First-principles data

Calculations on a two-atom system of uncharged Ni and Hf in free space (lowest electronic state found, relative to the separate atoms) with scalar-relativistic Hartree-Fock (remark: not checked against measurements) yield a V(r = 0.7 Å) of 699.5 eV, a V(r = 0.8 Å) of 387.9 eV and a V(r = 0.9 Å) of 224.0 eV.

With scalar-relativistic Hartree-Fock, we obtain for an isolated pair of neutral C and Rb atoms (lowest electronic state found, relative to the separate atoms) (remark: not checked against measurements) a V(r = 0.4 Å) of 939.0 eV, a V(r = 0.45 Å) of 681.5 eV, a V(r = 0.5 Å) of 507.8 eV, a V(r = 0.6 Å) of 302.0 eV, a V(r = 0.7 Å) of 190.1 eV and a V(r = 0.8 Å) of 120.3 eV.

Calculations on a two-atom system of uncharged Fe and Se in free space (lowest electronic state found, relative to the separate atoms) with scalar-relativistic CCSD(T) (remark: not checked against measurements) yield a V(r = 0.9 Å) of 170.2 eV, a V(r = 1.1 Å) of 63.64 eV, a V(r = 1.2 Å) of 39.21 eV, a V(r = 1.3 Å) of 24.03 eV, a V(r = 1.4 Å) of 14.28 eV and a V(r = 1.5 Å) of 7.645 eV.

Calculations on an isolated pair of neutral As and Nb atoms (lowest electronic state found, relative to the separate atoms) with scalar-relativistic MP2 (remark: not checked against measurements) yield a V(r = 1.5 Å) of 16.20 eV, a V(r = 1.6 Å) of 8.847 eV, a V(r = 1.8 Å) of 0.413 eV, a V(r = 2 Å) of -2.934 eV and a V(r = 2.2 Å) of -3.672 eV.

With scalar-relativistic Hartree-Fock, we obtain for a two-atom system of uncharged Zr and Mo in free space (lowest electronic state found, relative to the separate atoms) (remark: not checked against measurements) a V(r = 0.3 Å) of 10180.0 eV, a V(r = 0.35 Å) of 6878.1 eV, a V(r = 0.4 Å) of 4907.1 eV, a V(r = 0.45 Å) of 3455.2 eV, a V(r = 0.5 Å) of 2474.6 eV and a V(r = 0.6 Å) of 1381.0 eV.

Calculations on an isolated pair of neutral N and Bi atoms (lowest electronic state found, relative to the separate atoms) with scalar-relativistic PBE0 (remark: not checked against measurements) yield a V(r = 0.5 Å) of 951.2 eV, a V(r = 0.6 Å) of 537.3 eV and a V(r = 0.7 Å) of 316.5 eV.

With scalar-relativistic CCSD(T), we obtain for a two-atom system of uncharged B and Pb in free space (lowest electronic state found, relative to the separate atoms) (remark: not checked against measurements) a V(r = 0.3 Å) of 2681.1 eV, a V(r = 0.35 Å) of 1826.2 eV, a V(r = 0.4 Å) of 1284.2 eV, a V(r = 0.45 Å) of 932.2 eV, a V(r = 0.5 Å) of 694.4 eV and a V(r = 0.6 Å) of 400.0 eV.

With scalar-relativistic r2SCAN, we obtain for a two-atom system of uncharged Sc and Cr in free space (lowest electronic state found, relative to the separate atoms) (remark: not checked against measurements) a V(r = 1.1 Å) of 36.75 eV, a V(r = 1.2 Å) of 21.77 eV, a V(r = 1.3 Å) of 12.45 eV, a V(r = 1.4 Å) of 6.730 eV, a V(r = 1.5 Å) of 3.193 eV and a V(r = 1.6 Å) of 1.269 eV.